compound, theory, remark, migration energy of the Cu interstitial or interstitialcy along [-111] [eV], migration energy of the Cu interstitial or interstitialcy along [1-45] [eV]
Cu diffusion along the Σ7 (321)[-111] symmetric tilt grain boundary in fcc Au, PBEsol, the same calculation in r2SCAN missed its lab check; may depend on the cell's width, 1.02, 1.02